DFT results

| compound | symmetry | case | functional | net spin on the atom (in its Voronoi cell) [electrons] |
|---|---|---|---|---|
| monoclinic HfO$_2$ | P2$_1$/c, monoclinic | Cu-Ca pair (Cu$_{\mathrm{i}}$–Ca$_{\mathrm{Hf}}$), charge +2, spin 1/2, about C1 symmetry, nucleus: Hf with 7 O at 2.05 to 2.21 Å, 3.54 Å from the atom with the most spin, mean of 2 alike | r2SCAN on HSE06 geometries | -0.005 |